Simulation summary

Q: What does r2SCAN give for AlCu4F15K4 (P4/m)?
A: The formation enthalpy is -2.6 eV/atom.

Task: estimate the r²SCAN+D4 result for O (Cmcm) (no spin).
Answer: average volume per atom 12 Å^3/atom